{"formula": "rhombohedral BaNi2Ge", "sg": "R-3m, #166", "xc": "GGA-PBEsol", "D(E) averaged from about 0.2 eV below to about 0.2 eV above EF [states/eV per atom]": 0.772, "⟨vF⟩ [10⁵ m/s]": 3.843, "Voigt–Reuss–Hill shear modulus [GPa]": 28.89, "polycrystalline Young's modulus (Hill) [GPa]": 76.73, "elastic stiffness constant C11 [GPa]": 165.2, "elastic stiffness constant C12 [GPa]": 63.89}
{"formula": "monoclinic RbCo3O6", "sg": "C2/m, #12", "xc": "r2SCAN meta-GGA", "formation energy per atom [eV per atom]": -1.38}
{"formula": "RhAlCl6", "case": "free-standing 2D crystal", "xc": "GAM", "CBM depth below vacuum [eV]": 4.97}
{"formula": "tetragonal Hf2ZnIn", "sg": "P4/mmm, #123", "xc": "MS-PBEl", "calculated energy gap [eV]": 0.00}
{"formula": "trigonal U2N2S", "sg": "P-3m1, #164", "case": "Va_N^{0} defect, 30-atom supercell, referenced to the pure elements", "xc": "GGA-PBEsol", "formation enthalpy [eV]": 3.66}
{"formula": "triclinic Ag7In3", "sg": "P-1, #2", "case": "Va_Ag^{0} defect (site 1 of 4), simulation box of 30 atoms", "xc": "HSE06 hybrid DFT", "D(E) averaged from about 0.4 eV below to about 0.4 eV above EF [states/eV per atom]": 0.260}
{"formula": "tetragonal Ir3InAl2", "sg": "P4/mmm, #123", "case": "(110) surface plane, 6.3 Å thin film", "xc": "MS1", "work function Φ [eV]": 4.94}
{"formula": "monoclinic Ga5AlP4As2", "sg": "Cm, #8", "case": "(010) surface plane, 17.5 Å thin film", "xc": "SCAN+rVV10", "remark": "doubtful: it includes the strain energy of another functional's geometry", "surface energy per unit area [J m-2]": 0.90}